First-principles data

CaMnIrO4 (P2/m, monoclinic) by hybrid DFT (HSE06) (remark: doubtful: it includes the strain energy of another functional's geometry) → mixing enthalpy with respect to Cmmm Ca2IrO4 and Cmmm Mn2IrO4 -70.92 meV atom⁻¹